Simulation summary

MoSc2 (I4/mmm); PBEsol; magnetic moment per atom 0.00 Bohr magnetons per atom
SnNi2Tm6 (Immm); PBEsol (remark: 4f moments left out); magnetic moment per atom 0.00 Bohr magnetons per atom
CeOBr2 (P63/mmc); HSE06+D3; magnetic moment per atom 0.00 Bohr magnetons per atom
PdTh6C4 (Cmcm); r2SCAN; magnetic moment per atom 0.00 Bohr magnetons per atom
ZrSc2O5 (Cmcm); r2SCAN; magnetic moment per atom 0.00 Bohr magnetons per atom
Gd2CCl (P63/mmc); r2SCAN; magnetic moment per atom 3.67 Bohr magnetons per atom
La3SiN (Pnma); r2SCAN; magnetic moment per atom 0.14 Bohr magnetons per atom
NiW2B2 (Immm); r2SCAN; magnetic moment per atom 0.00 Bohr magnetons per atom
NaCl-type HgPo; r2SCAN+rVV10; magnetic moment per atom 0.00 Bohr magnetons per atom
CuGaTeS (I212121); r2SCAN+rVV10; magnetic moment per atom 0.00 Bohr magnetons per atom
CdNi2Sc6 (Immm); r2SCAN; magnetic moment per atom 0.00 Bohr magnetons per atom
CaSb2Te4 (R-3m); HSE06+D3; magnetic moment per atom 0.00 Bohr magnetons per atom